Computed values

formula	space group	system	functional	remark	result
hexagonal AlHfPt	#189	DFT-r2SCAN optimised crystal structure	LAK	-	areal ballistic conductance for transport normal to the (0001) plane 0.646 ×10¹⁵ S/m²; areal ballistic conductance for transport normal to the (10-10) plane 0.332 ×10¹⁵ S/m²; areal ballistic conductance for transport normal to the (11-20) plane 0.326 ×10¹⁵ S/m²; areal ballistic conductance for transport normal to the (10-11) plane 0.590 ×10¹⁵ S/m²
orthorhombic CoGe2Y	#63	relaxed using the r2SCAN functional, c the shortest axis and b the longest	LAK	-	areal ballistic conductance for transport normal to the (111) plane 0.643 ×10¹⁵ S/m²
HfRuP	P-62m	r2SCAN structure	r²SCAN+SOC	-	areal ballistic conductance for transport normal to the (0001) plane 0.696 ×10¹⁵ S/m²; areal ballistic conductance for transport normal to the (10-10) plane 0.265 ×10¹⁵ S/m²; areal ballistic conductance for transport normal to the (11-20) plane 0.265 ×10¹⁵ S/m²; areal ballistic conductance for transport normal to the (10-11) plane 0.610 ×10¹⁵ S/m²
MAX-phase CGaTi2	-	DFT-r2SCAN optimised crystal structure	HSE06	-	areal ballistic conductance for transport normal to the (0001) plane 0.192 ×10¹⁵ S/m²; areal ballistic conductance for transport normal to the (10-10) plane 0.537 ×10¹⁵ S/m²; areal ballistic conductance for transport normal to the (11-20) plane 0.512 ×10¹⁵ S/m²; areal ballistic conductance for transport normal to the (10-11) plane 0.531 ×10¹⁵ S/m²
orthorhombic NbPRh	#62	r²SCAN meta-GGA geometry, axes labelled c, a, b from longest to shortest	LAK	-	areal ballistic conductance for transport normal to the (111) plane 0.477 ×10¹⁵ S/m²
L12 Pt3Ag	Pm-3m	-	RPBE	not checked against measurements	areal ballistic conductance for transport normal to the (001) plane 1.05 ×10¹⁵ S/m²; areal ballistic conductance for transport normal to the (110) plane 1.05 ×10¹⁵ S/m²; areal ballistic conductance for transport normal to the (111) plane 1.02 ×10¹⁵ S/m²; ⟨G/A⟩ in the ballistic limit, averaged over all plane normals 1.06 ×10¹⁵ S/m²
orthorhombic AlCu3	#59	in the setting with a < b	TASK	not checked against measurements	areal ballistic conductance for transport normal to the (001) plane 0.928 ×10¹⁵ S/m²; areal ballistic conductance for transport normal to the (100) plane 1.05 ×10¹⁵ S/m²; areal ballistic conductance for transport normal to the (010) plane 0.931 ×10¹⁵ S/m²; areal ballistic conductance for transport normal to the (110) plane 0.989 ×10¹⁵ S/m²; areal ballistic conductance for transport normal to the (101) plane 1.01 ×10¹⁵ S/m²; areal ballistic conductance for transport normal to the (011) plane 0.948 ×10¹⁵ S/m²
tetragonal Ca2Li2O10Ta3	#139	DFT-r2SCAN optimised crystal structure	r²SCAN+SOC	-	areal ballistic conductance for transport normal to the (001) plane 0.0131 ×10¹⁵ S/m²; areal ballistic conductance for transport normal to the (100) plane 0.224 ×10¹⁵ S/m²; areal ballistic conductance for transport normal to the (110) plane 0.223 ×10¹⁵ S/m²; areal ballistic conductance for transport normal to the (101) plane 0.221 ×10¹⁵ S/m²; areal ballistic conductance for transport normal to the (111) plane 0.221 ×10¹⁵ S/m²